First-principles data

According to DFT-r2SCAN, the (11-20) RhCu2Al3 surface in #164 (6.3 Å film) has a N(E) within ~0.2 eV of EF of 0.374 states/eV per atom.